At the RPBE ΔSCF on r2SCAN+rVV10 geometries level, a surface W atom (bonded to 10 W, and to 3 C of the adsorbate; level with the adsorbate-free surface's top heavy atom) beside intact adsorbed ZrCp(NMe2)3 on pristine tungsten (110) substrate (surface concentration Γ = 0.88 nm⁻²) (remark: its lab check passed, but had no case like this; partly dissociated, with a bond stretched by over 18%) shows a BE(W 4f7/2) relative to the Fermi edge with single-line experimental calibration of 31.09 eV and a tungsten 4f7/2 core-electron binding energy shift (ΔCEBE) from the same level in the substrate of -0.30 eV.